formula & system & method & remark & result \\
\hline
pair of neutral Tc and Pt atoms in vacuum & state: lowest found, energy reference: free atoms & scalar-relativistic CCSD(T) & not checked against measurements; lacks spin-orbit coupling, which matters here & interatomic potential at 1.2 Å 92.57 eV; interatomic potential at 1.3 Å 56.00 eV; interatomic potential at 1.4 Å 33.40 eV; interatomic potential at 1.5 Å 19.46 eV; interatomic potential at 1.6 Å 10.90 eV; interatomic potential at 1.8 Å 2.007 eV \\
pair of neutral C and Pd atoms in vacuum & state: lowest found, energy reference: free atoms & scalar-relativistic ωB97M-V & not checked against measurements & interatomic potential at 1 Å 29.61 eV; interatomic potential at 1.1 Å 15.43 eV; interatomic potential at 1.2 Å 7.196 eV; interatomic potential at 1.3 Å 2.404 eV; interatomic potential at 1.4 Å -0.320 eV; interatomic potential at 1.5 Å -1.778 eV \\
an isolated pair of neutral Mn and Sb atoms & lowest electronic state found, relative to the separate atoms & scalar-relativistic ωB97M-V & not checked against measurements & interatomic potential at 0.7 Å 627.4 eV; interatomic potential at 0.8 Å 389.0 eV; interatomic potential at 0.9 Å 252.4 eV; interatomic potential at 1 Å 165.8 eV; interatomic potential at 1.1 Å 108.8 eV; interatomic potential at 1.2 Å 71.28 eV \\
pair of neutral K and V atoms in vacuum & state: lowest found, energy reference: free atoms & scalar-relativistic MP2 & not checked against measurements & interatomic potential at 0.6 Å 529.7 eV; interatomic potential at 0.7 Å 314.8 eV; interatomic potential at 0.8 Å 185.1 eV; interatomic potential at 0.9 Å 116.2 eV; interatomic potential at 1 Å 78.59 eV; interatomic potential at 1.1 Å 52.00 eV \\
pair of neutral Ne and Os atoms in vacuum & state: lowest found, energy reference: free atoms & scalar-relativistic LDA & not checked against measurements & interatomic potential at 0.25 Å 7254.8 eV; interatomic potential at 0.3 Å 4644.1 eV; interatomic potential at 0.35 Å 3090.9 eV; interatomic potential at 0.4 Å 2142.2 eV; interatomic potential at 0.45 Å 1529.7 eV; interatomic potential at 0.5 Å 1111.2 eV \\
pair of neutral V and Bi atoms in vacuum & state: lowest found, energy reference: free atoms & scalar-relativistic r2SCAN & not checked against measurements & interatomic potential at 0.3 Å 10609.6 eV; interatomic potential at 0.35 Å 7068.7 eV; interatomic potential at 0.4 Å 4835.6 eV; interatomic potential at 0.45 Å 3427.3 eV; interatomic potential at 0.5 Å 2499.7 eV; interatomic potential at 0.6 Å 1382.6 eV \\
pair of neutral Co and Bi atoms in vacuum & state: lowest found, energy reference: free atoms & scalar-relativistic CCSD(T) & not checked against measurements; lacks spin-orbit coupling, which matters here; less sure, as one determinant describes the pair poorly & interatomic potential at 1.2 Å 80.55 eV; interatomic potential at 1.3 Å 51.96 eV; interatomic potential at 1.8 Å 4.656 eV; interatomic potential at 2 Å 0.818 eV \\
pair of neutral B and Pt atoms in vacuum & state: lowest found, energy reference: free atoms & scalar-relativistic CCSD(T) & not checked against measurements & interatomic potential at 0.5 Å 613.1 eV; interatomic potential at 0.6 Å 345.6 eV; interatomic potential at 0.7 Å 201.4 eV \\
pair of neutral S and La atoms in vacuum & state: lowest found, energy reference: free atoms & scalar-relativistic LDA & not checked against measurements & interatomic potential at 0.25 Å 9294.9 eV; interatomic potential at 0.3 Å 6126.4 eV; interatomic potential at 0.35 Å 4114.8 eV; interatomic potential at 0.4 Å 2875.1 eV; interatomic potential at 0.45 Å 2083.2 eV; interatomic potential at 0.5 Å 1554.6 eV \\
pair of neutral Mg and Sb atoms in vacuum & state: lowest found, energy reference: free atoms & scalar-relativistic MP2 & not checked against measurements & interatomic potential at 0.6 Å 679.9 eV; interatomic potential at 0.7 Å 424.2 eV; interatomic potential at 0.8 Å 267.7 eV; interatomic potential at 0.9 Å 166.8 eV; interatomic potential at 1 Å 105.7 eV; interatomic potential at 1.1 Å 68.95 eV \\
pair of neutral Ru and Ir atoms in vacuum & state: lowest found, energy reference: free atoms & scalar-relativistic Hartree-Fock & not checked against measurements & interatomic potential at 0.9 Å 405.6 eV; interatomic potential at 1 Å 243.6 eV \\
pair of neutral Ge and W atoms in vacuum & state: lowest found, energy reference: free atoms & scalar-relativistic LDA & not checked against measurements & interatomic potential at 0.35 Å 8178.3 eV; interatomic potential at 0.4 Å 5538.0 eV; interatomic potential at 0.45 Å 3885.5 eV; interatomic potential at 0.5 Å 2792.0 eV; interatomic potential at 0.6 Å 1472.3 eV; interatomic potential at 0.7 Å 803.4 eV \\
pair of neutral Li and As atoms in vacuum & state: lowest found, energy reference: free atoms & scalar-relativistic MP2 & not checked against measurements & interatomic potential at 0.8 Å 49.83 eV; interatomic potential at 0.9 Å 32.03 eV; interatomic potential at 1 Å 21.44 eV; interatomic potential at 1.1 Å 14.81 eV; interatomic potential at 1.2 Å 10.45 eV; interatomic potential at 1.3 Å 7.463 eV \\
pair of neutral Se and Y atoms in vacuum & state: lowest found, energy reference: free atoms & scalar-relativistic r2SCAN & not checked against measurements & interatomic potential at 0.3 Å 8440.7 eV; interatomic potential at 0.35 Å 5702.9 eV; interatomic potential at 0.4 Å 3944.4 eV; interatomic potential at 0.45 Å 2833.5 eV; interatomic potential at 0.5 Å 2108.2 eV; interatomic potential at 0.6 Å 1133.5 eV \\
pair of neutral Y and Rh atoms in vacuum & state: lowest found, energy reference: free atoms & scalar-relativistic ωB97M-V & not checked against measurements & interatomic potential at 0.7 Å 861.4 eV; interatomic potential at 0.8 Å 518.7 eV; interatomic potential at 0.9 Å 307.9 eV; interatomic potential at 1 Å 183.2 eV; interatomic potential at 1.1 Å 109.7 eV; interatomic potential at 1.2 Å 65.49 eV \\
pair of neutral O and Kr atoms in vacuum & state: lowest found, energy reference: free atoms & scalar-relativistic PBE0 & not checked against measurements & interatomic potential at 1.6 Å 1.815 eV; interatomic potential at 1.8 Å 1.274 eV; interatomic potential at 2 Å 1.115 eV; interatomic potential at 2.2 Å 0.506 eV; interatomic potential at 2.4 Å 0.218 eV; interatomic potential at 2.6 Å 0.086 eV \\